Calculated properties

When an In atom (bonded to 5 O at 2.05 to 2.38 Å) in amorphous InGaZnO₄ with a low mass density of 5.24 g cm⁻³ (defect-free quenched configuration #2) is calculated with HSE06 on r2SCAN geometries (remark: such values missed their lab check, which had only other elements; a learned potential made the glass), the QCC C_Q for In-115 is -241 MHz.
When gaseous AlH(NH3) (name: amminehydridoaluminium) is calculated with ωB97M-V//ωB97X-D3(BJ), the Al 3s character of the orbital vacated on vertical ionization is 40 %, the Al 3p character of the orbital vacated on vertical ionization is 36 %, the H 1s character of the orbital vacated on vertical ionization is 18 %, the fraction of the orbital vacated by vertical ionization not spanned by the occupied free-atom shells is 4 % and the r_rms (ionized orbital, vertical ionization) is 1.8 Å.
We ran PBEsol on copper in #225 (under uniaxial compression along [111], all other stress components relaxed) (remark: past the first instability in r2SCAN) and found that its compressive Cauchy stress at a compressive strain of 14% is 30.1 GPa, its compressive Cauchy stress at a compressive strain of 16% is 31.0 GPa, its compressive Cauchy stress at a compressive strain of 18% is 30.8 GPa and its compressive Cauchy stress at a compressive strain of 20% is 28.5 GPa.
When CH₃C(CH₂)OH* → CH₃C(CH)OH* + H* on Ni(111) is calculated with rev-vdW-DF2 (remark: this method missed its lab check), the energy barrier for the surface reaction from the adsorbed initial state is 0.51 eV and the E_TS − E(gas-phase reactant) is -0.61 eV.
We ran HSE06-D3(BJ)//r2SCAN+rVV10 on the reaction O-H* + SiMe3(NMe2) → O-SiMe3* + HNMe2 (SiMe3(NMe2) = (dimethylamino)trimethylsilane) on amorphous TiO₂ film surface with an areal OH density of 4.1/nm² (slab cell with a surface area of 1.46 nm²) (remark: r2SCAN+rVV10 missed its lab check on barriers; one patch of a glass that a learned potential made) and found that its E_a from the adsorbed state is 0.36 eV and its transition-state energy referenced to the reactants at infinite separation is -0.92 eV.
We ran LDA on r2SCAN geometries on the antiphase boundary on (110) in gallium(III) antimonide in #216 (electron concentration 10×10²⁰ cm⁻³) (remark: not checked against measurements) and found that its fault energy per unit area is 163 mJ/m².
When a shorted capacitor of polar (Pca21) Hf0.5Zr0.5O2 (001) between W(110) electrodes (8 cation planes thick, ordered alloy, bcc W strained to fit the film, abrupt single-domain model, polarization counted from cubic fluorite, with W in place of all the outermost cations and 1 O added for each outermost cation at its top interface, polarized toward the top interface, planes counted from the interface that the polarization points away from) is calculated with r2SCAN+rVV10 (remark: not checked against measurements), the layer-resolved density of states at E_F for cation layer 7 is 0.062 per eV per cation and the layer-resolved density of states at E_F for cation layer 8 is 1.2 per eV per cation.
We ran RPBE//rev-vdW-DF2 on Br/Mo₅Si₃(110) adlayer system with atomic Br on the Si termination (lateral cell area: 1.01 nm²) (remark: not checked against measurements; the surface itself rearranges) and found that its E_form per adsorbate (mean, 9.9 nm⁻², Br₂(g) reference) is -0.75 eV.
We ran r2SCAN+rVV10 on rescaled rev-vdW-DF2 geometries on substitutional C on the Rh site 3.3 Å below the Si-terminated (011) surface of MnP-type RhSi (shortest axis b, longest axis c, carbon relaxes out of the lattice site) (remark: the same calculation in rev-vdW-DF2 missed its lab check on pure metals; a whole plane shifted sideways, so it may depend on the slab's size) and found that its substitutional incorporation energy (C supplied by gaseous CH₄ minus 2 H₂, displaced Rh going to crystalline Rh) is 5.23 eV.
When the reaction HF(g) → HF(surface, split or whole) on NH₂/NH-terminated a-Si₃N₄ with 6.9 HF/nm² adsorbed (rearranged structure) (A = 1.16 nm² per surface cell) is calculated with HSE06//r2SCAN+rVV10 (remark: not checked against measurements; a rebuilt layer, which a real surface needn't reach; its edge-sharing tetrahedra may be unusually reactive; one patch of a glass that a learned potential made), the average reaction energy from zero to this coverage is -1.61 eV and the ΔE_r averaged over the coverage interval starting at 5.2 nm⁻² and ending at this coverage is -1.12 eV.
We ran r2SCAN-D4//ωB97X-D3(BJ) on the gas-phase dissociative electron attachment e⁻ + C6HF5 → C6HF4 (SMILES Fc1[c]cc(F)c(F)c1F) + F⁻ (parent molecule: pentafluorobenzene) (remark: not checked against measurements) and found that its thermodynamic threshold energy at 0 K is 1.88 eV.
We ran HSE06 on r2SCAN geometries on an H atom (neighbours Ga at 1.56 Å (which has 3 O), Zn at 1.92 Å (3 O); nearest O at 2.51 and 2.71 Å) at an O vacancy holding two H (charge +1; as two H on metals; the missing O was bonded to 1 In, 1 Ga and 2 Zn; nearest metals Ga at 1.7 Å, Zn at 1.9 Å, Zn at 2.3 Å, In at 2.8 Å and Zn at 3.5 Å) in a-InGaZnO (In:Ga:Zn = 1:3:2) (remark: a learned potential made the glass; this form is never the stable one in HSE06) and found that its isotropic hyperfine coupling a_iso(¹H) is 50.5 MHz, its principal hyperfine parameter A_ii of ¹H (smallest in magnitude) is 46.3 MHz, its ¹H HFCC (intermediate-magnitude principal component) is 48.6 MHz and its largest-magnitude principal value of the ¹H hyperfine tensor is 56.6 MHz.